Calculated properties

Within r²SCAN+rVV10, a surface O atom (bonded to 2 In, and to Hf of the adsorbate; 0.3 Å below the adsorbate-free surface's top heavy atom) beside the adsorbed product of the step O-H* + HfCl4 → O-HfCl3* + HCl on (111) facet of In2O3 in the bixbyite structure, hydroxylated to 3.4 bridging OH per nm² (areal coverage of 0.56 per square nanometer) (remark: the product may have lower forms) is found to have a shortest bond length O-In of 2.22 Å, a longest bond length O-In of 2.32 Å and a bond length O-Hf (to the adsorbate) of 1.93 Å.